Calculations on a (001) slab of monoclinic HfO₂ (film thickness 5.2 Å) with DFT-r2SCAN yield an ionization energy of 7.41 eV.
Calculations on a (112̄0) slab of wurtzite BeO (film thickness 8.1 Å) with PW91 yield an ionization energy of 7.38 eV.
Calculations on a (100) slab of BiNa₃O₄ (No. 121) (film thickness 5.2 Å) with DFT-PBE yield an ionization energy of 5.80 eV.
With DFT-PBEsol, we obtain for a (100) slab of GeSi₅ (No. 119) (slab thickness 5.8 Å, H-passivated) an ionization energy of 4.77 eV.